{"formula": "α-cristobalite SiO2(101) with 4.9 single silanols per nm²", "case": "band of the O-H stretch of OH bonded to Si (one mode per cell) at the reacting site after the step O-SiMe3* + MoO2Cl2 → O-MoO2Cl* + SiMe3Cl (earlier: SiMe3(NMe2) binds at O-H and loses NMe2 as HNMe2), 1.6 nm² cell", "xc": "r2SCAN+rVV10", "remark": "such values missed their lab check in r2SCAN+rVV10; the product may have lower forms", "ω_harm [cm^-1]": 3835, "fundamental frequency in the Morse oscillator model [cm^-1]": 3650, "harmonic frequency ω of the deuterated analog (D for H) [cm^-1]": 2793}